We ran rVV10 on HfInMg2Rh4 (space group No. 123) and found that its calculated energy gap is 0.00 eV.
When AuCu3Zn4 (space group No. 123) (under +4.5% shear between [100] and [001]) is calculated with HSE06, the calculated energy gap is 0.00 eV.
We ran PBEsol on BaO3Sm2 (space group No. 164) (in the unit cell of BaLa2O3) and found that its calculated energy gap is 0.00 eV.
We ran HSE06 on BaCuIn3 (space group No. 119) and found that its calculated energy gap is 0.00 eV.
When Pd2W (space group No. 71) is calculated with PBEsol+SOC, the calculated energy gap is 0.00 eV.
When PbSe4Sn2Zn (space group No. 47) (in the unit cell of PbCdSn2Se4) is calculated with r2SCAN+rVV10, the calculated energy gap is 0.00 eV.
We ran HSE03 on HgAlSI (space group P3m1) and found that its calculated energy gap is 1.38 eV.
We ran LDA on AlGaSe2Te (space group No. 8) and found that its calculated energy gap is 0.00 eV.
When AsCdInS (space group No. 160) is calculated with HSE06, the calculated energy gap is 0.85 eV.
We ran DD-RSH-CAM on ScInN2 (space group P3m1) and found that its calculated energy gap is 2.55 eV.
We ran TM on Mg3Se4Sn (space group No. 65) and found that its calculated energy gap is 0.58 eV.
We ran HLE17 on t-zirconia (+2% biaxial strain parallel to (100), zero out-of-plane strain) and found that its calculated energy gap is 4.23 eV. In the lab, unstrained ZrO2 (tetragonal, P42/nmc) shows a band gap of 5.8 eV.